DFT results

With HSE06, we obtain for Nb₃Rb₂KO₉ in P3m1, #156 (remark: doubtful: it includes the strain energy of another functional's geometry) an energy of mixing from KNbO3 and RbNbO3 in the R3m structure of 2.364 meV/atom.